Within ωB97X-D3(BJ), gaseous SiMe2(SMe)⁺ (singlet, cation of: (methanethiolato)dimethylsilicon) is found to have a Hirshfeld charge q(Si) of 0.58 e, a net charge on each methyl ligand from Hirshfeld population analysis of 0.10 e and a Hirshfeld charge on the methanethiolato ligand of 0.23 e.

Within ωB97X-D3(BJ), gaseous SiFBr3⁺ (doublet, cation of: tribromofluorosilane) is found to have a Hirshfeld charge q(Si) of 0.45 e, a Hirshfeld charge q(F) of -0.13 e, a least positive Hirshfeld partial charge among the bromine atoms of 0.13 e, a most positive Hirshfeld charge on a single Br atom of 0.28 e, a Hirshfeld atomic spin population of silicon of 0.01 and a Hirshfeld atomic spin population of fluorine of 0.00.

Within ωB97X-D3(BJ), gaseous SiMe(CF3) (name: methyl(trifluoromethyl)silicon) is found to have a Hirshfeld charge q(Si) of 0.28 e, a total Hirshfeld charge of the methyl group of -0.08 e and a q_Hirshfeld(CF3) of -0.20 e.

Within ωB97X-D3(BJ), gaseous Si(NH2)(OMe)3 (name: aminotrimethoxysilane) is found to have a Hirshfeld charge q(Si) of 0.53 e, a net Hirshfeld charge on the amido (NH2) group of -0.08 e and a q_Hirshfeld per OCH₃ ligand of -0.15 e.